| Crystal | Symmetry | System | Theory | Remark | Workfunction [eV] |
|---|---|---|---|---|---|
| monoclinic Ni₄Pt₅ | C2/m, no. 12 | (001) surface, 7.6 Å thick | DFT-PBEsol | - | 5.04 |
| orthorhombic ordered W₀.₅Mo₀.₅Ge₀.₅Si₁.₅ | Cmcm, no. 63 | (010) surface, 7.9 Å thick | DFT-r2SCAN | - | 4.53 |
| Mo₄W₅ | - | (100)-oriented film, t ≈ 9 Å, outermost W atoms replaced with Ru | HSEsol+SOC | - | 4.01 |
| MoW₂Nb | - | (010)-oriented film, roughly 9 angstroms thick, using the ordered phase's crystallographic axes | rev-vdW-DF2 | - | 4.90 |
| monoclinic ordered Hf₀.₅Zr₀.₅STe | C2/m, no. 12 | 2D sheet, 1L | r2SCAN+SOC | - | 5.03 |
| hexagonal Ni₅Pd | P6̄2m, no. 189 | (101̄0) surface, 15.1 Å thick | DFT-PBEsol | - | 4.68 |
| hexagonal Sn₂RhLa₆ | P6̄2m, no. 189 | (101̄0) surface, 7.3 Å thick | SOGGA | - | 2.58 |
| MoNiB2 | P21/m | (010) surface, 12.1 Å film | DFT-r2SCAN | - | 4.95 |
| monoclinic MoZrPdSe₆ | Cm, no. 8 | 2D sheet, 1L | rVV10 | doubtful | 5.54 |
| In5Sn2 | C2/m | (001) surface, 7.4 Å film | DFT-PBEsol | - | 4.07 |
| tetragonal AlZn₂La₃ | P4/mmm, no. 123 | (110) surface, 7.8 Å thick | HISS+SOC | - | 3.16 |
| tetragonal Pt₈Mo | I4/mmm, no. 139 | (110) surface, 11.8 Å thick | SCAN+rVV10 | - | 5.70 |
| CuPd₈ | - | (110)-oriented film, slab thickness ca. 12 Å, Miller indices {100} in the underlying cubic lattice, Ni substitution at the outermost Pd positions | mBEEF | - | 4.26 |
| Ba5Sr4Mg | P4/mmm | (110) surface, 12.3 Å film | DFT-r2SCAN | - | 2.41 |
| rhombohedral ordered In₀.₂Ga₀.₂Al₀.₆Sb | R3m, no. 160 | (112̄0) surface, 6.6 Å thick | DFT-PBEsol | doubtful | 4.80 |
| WSeTe | - | 2D sheet | PBEsol+SOC | - | 4.62 |